DFT results

formula; symmetry; case; method; isotropic ¹¹B hyperfine coupling a [MHz]; axial ¹¹B hyperfine coupling b (A∥ = a + 2b) [MHz]; quadrupole coupling eQVzz/h of ¹¹B [MHz]; net spin on the atom (in its Voronoi cell) [electrons]
BN; F-43m, cubic; C_N-Be_B, charge -1, spin 1/2, about C3v symmetry, nucleus: B with 1 C at 1.55 Å and 3 N at 1.57 to 1.59 Å, 1.55 Å from the atom with the most spin, mean of 3 alike; DD-PBE0 on HSE06 geometries; -14.0; 3.07; -1.53; 0.006